formula  space group  system  method  mean density of states in a window of roughly ±0.2 eV centred on EF [states/eV per atom]
α-ruthenium(III) iodide  R3̄, No. 148  2D sheet, 5 layers  rVV10  1.223
Ge₂SrZn₂  P4/nmm, No. 129  -  rev-vdW-DF2  0.250